## BaCu3Ga4 [P4/mmm, tetragonal], neutral Ba self-interstitial, 32-atom host supercell
DFT-PBE results
largest displacement of a host atom: 1.555 Å

## ordered CdTe0.5S0.5 [P-4m2, tetragonal], neutral Te self-interstitial, 32-atom host supercell
DFT-PBE results
largest displacement of a host atom: 1.373 Å

## AgHF2 [R-3m], neutral F interstitial, 52-atom cell
DFT-PBE results
largest displacement of a host atom: 0.648 Å

## Au6Cu [R-3m, rhombohedral], neutral Au self-interstitial, 28-atom host supercell
DFT-PBE results
largest displacement of a host atom: 1.931 Å